Simulation summary

Calculations on ordered AlP0.75As0.25 [P3m1, #156] with DFT (r2SCAN) yield a conduction-band effective mass of 0.33 m_e.
With r2SCAN+D3(BJ)-ATM, we obtain for In2Al3P3As2 [Imm2] (remark: doubtful) a conduction-band effective mass of 0.39 m_e.